Simulation summary

The Mg_Hf-Sc_Hf associate in ferroelectric orthorhombic HfO2 (charge 0, spin 1/2, about C1 symmetry, nucleus: O with 2 Hf at 2.12 to 2.16 Å and 1 Mg at 2.43 Å, with the most spin) was studied in r²SCAN on HSE06 geometries (remark: a lower, rearranged state exists; the electron may be partly the host's own), where its e²qQ/h for ¹⁷O equals -12.3 MHz and its spin-up minus spin-down electron count in the atom's Voronoi cell equals 0.719 electrons.